A neutral Ru antisite on the La site in LaRu2P2 [I4/mmm] (25-atom cell, μ_i = μ_i(pure element)) was studied in PET-OMAD-S (machine-learned potential), where its E_form equals 3.86 eV.
A neutral Te self-interstitial in Mg8S4Se3Te [P3m1] (48-atom cell, μ_i = μ_i(pure element)) was studied in PET-MAD-S 1.6 (machine-learned potential), where its E_form equals 1.93 eV.
A neutral Hg vacancy in cubic CsHgCl3 [Pm-3m] (40-atom cell, from the pure elements) was studied in PBEsol, where its E_form equals 1.45 eV.
A neutral missing Sc atom (site 1 of 3) in Sc5In2N7 [C2/m] (28-atom cell, μ_i = μ_i(pure element)) was studied in PBEsol, where its E_form equals 9.43 eV.
A neutral missing Sn atom (site 1 of 2) in Li3Ag3Sn2 [Pmm2] ((001) biaxial strain ε = -1% (indexed on the ordered crystal's axes), 32 atoms per cell, elemental reference states) was studied in optB88-vdW (remark: doubtful: it includes the strain energy of another functional's geometry), where its E_form equals 1.10 eV.
A neutral missing C atom (next to 3 Nb and 1 Si) in NbSiC2 [R3m] (28-atom cell, μ_i = μ_i(pure element)) was studied in PBEsol, where its E_form equals 0.65 eV.
A neutral missing O atom in MgO [Pm-3n] (24-site supercell, μ_Mg at the Mg-rich limit) was studied in PBE, where its E_form equals 0.74 eV.
A neutral W antisite on the Ta site in TiTaW [Imma] (36-atom cell, μ_i = μ_i(pure element)) was studied in r2SCAN (remark: doubtful: it includes the strain energy of another functional's geometry), where its E_form equals 0.39 eV.
Within PET-OMat-S (machine-learned potential), a neutral missing Mo atom in W2MoSi6 [C222] (36-atom cell, μ_i = μ_i(pure element)) is found to have an E_form of 2.80 eV.
Within r²SCAN+SOC, a neutral missing Cu atom in ThCu2H2 [P6/mmm] (30-atom cell, μ_i = μ_i(pure element)) (remark: doubtful: it includes the strain energy of another functional's geometry) is found to have an E_form of 0.58 eV.
Neutral H at an interstitial site in SnSi7C8 [F-43m] (32-atom cell, μ_i = μ_i(pure element)) was studied in r2SCAN (remark: doubtful: it includes the strain energy of another functional's geometry), where its E_form equals 3.12 eV.
A neutral missing N atom (site 2 of 6) in Sc2InAl3N6 [Amm2] (24-atom cell, μ_i = μ_i(pure element)) was studied in revTPSS (remark: doubtful: it includes the strain energy of another functional's geometry), where its E_form equals 2.40 eV.
A neutral O interstitial in rock-salt SnP [Fm-3m] (32-atom cell, from the pure elements) was studied in PBEsol (remark: doubtful), where its E_form equals -1.25 eV.
Within PBEsol, a neutral O self-interstitial in ScZnInO4 [R3m] (+3% biaxial (0001) strain, 28-atom supercell, elemental reference states) is found to have an E_form of 0.69 eV.
Within SCAN, a neutral C vacancy (site 2 of 2) in Nb2CN [Imma] (32-atom cell, from the pure elements) (remark: doubtful: it includes the strain energy of another functional's geometry) is found to have an E_form of -0.27 eV.
Within r2SCAN, a neutral missing Cu atom (14-fold site) in NiCu3Al4 [Pmmm] (32-atom cell, μ_i = μ_i(pure element)) (remark: doubtful: it includes the strain energy of another functional's geometry) is found to have an E_form of 0.29 eV.
A neutral missing Si atom (site 3 of 4) in Ge3Si7 [C2] (40-site supercell, μ_Ge at the Ge-rich limit) was studied in MACE-MPA-0 (machine-learned potential), where its E_form equals 2.36 eV.
Within LDA, a neutral S self-interstitial in Al4Se3S [Cm] (32-atom cell, μ_i = μ_i(pure element)) (remark: doubtful: it includes the strain energy of another functional's geometry) is found to have an E_form of -1.25 eV.
Within revTPSS, a neutral missing B atom in SrAl2B2O7 [R32] (36-atom cell, μ_i = μ_i(pure element)) (remark: doubtful: it includes the strain energy of another functional's geometry) is found to have an E_form of 10.70 eV.
Within SevenNet-l3i5 (machine-learned potential), neutral O at an interstitial site in rutile ZnF2 [P4_2/mnm] (24-site supercell, μ_Zn at the Zn-rich limit) is found to have an E_form of 2.98 eV.
Within PBE, a neutral Nb vacancy in HfNbN2 [P3m1] (36-atom cell, from the pure elements) (remark: doubtful: it includes the strain energy of another functional's geometry) is found to have an E_form of 2.61 eV.
A neutral Hf vacancy in HfZr2TiO8 [I-4] (48-atom cell, from the pure elements) was studied in r2SCAN, where its E_form equals 17.23 eV.
A neutral missing Zn atom in MgZnTe2 [P3m1] (36-atom cell, μ_i = μ_i(pure element)) was studied in PET-OMAD-S (machine-learned potential) (remark: doubtful: the cell isn't fully relaxed), where its E_form equals 2.17 eV.
Within PBE, a neutral Cs self-interstitial in Cs4Au6S5 [P31m] (30-atom cell, μ_i = μ_i(pure element)) is found to have an E_form of 0.96 eV.
Within PBE, neutral H at an interstitial site in 1T-PtSe2 [P-3m1] (+1.5% biaxial (0001) strain, 27-atom supercell, Pt-rich conditions) (remark: doubtful: it includes the strain energy of another functional's geometry) is found to have an E_form of 0.91 eV.
Within SevenNet-l3i5 (machine-learned potential), a neutral O self-interstitial in LaAgO2 [R-3m] (28-atom cell, μ_i = μ_i(pure element)) is found to have an E_form of 0.84 eV.
Within PET-OMat-S (machine-learned potential), a neutral Zn antisite on the Si site in ZnSiAs2 [I2_12_12_1] ((100) biaxial strain ε = -1% (indexed on the ordered crystal's axes), 32 atoms per cell, elemental reference states) is found to have an E_form of 0.76 eV.
Within PBE, a neutral missing O atom (site 2 of 3) in GeSi2O6 [C2] (36-atom cell, μ_i = μ_i(pure element)) is found to have an E_form of 3.99 eV.
Within LAK, neutral F at an interstitial site in GeSiO4 [P2_1] (24-atom cell, μ_i = μ_i(pure element)) (remark: doubtful: it includes the strain energy of another functional's geometry) is found to have an E_form of 0.10 eV.
Within PBEsol, a neutral Ta vacancy (13-fold site) in Ta5As4 [I4/m] (27-atom cell, As-rich) is found to have an E_form of 1.97 eV.
A neutral missing Ga atom (site 2 of 2) in GaSe [P-6m2] (-0.75% biaxial (0001) strain, 32-atom supercell, Se-rich conditions) was studied in PBE+D3(BJ) (remark: doubtful), where its E_form equals 1.43 eV.
A neutral missing Ga atom in Mg2GaVP4 [I-4] (32-atom cell, μ_i = μ_i(pure element)) was studied in MACE-MPA-0 (machine-learned potential), where its E_form equals 2.14 eV.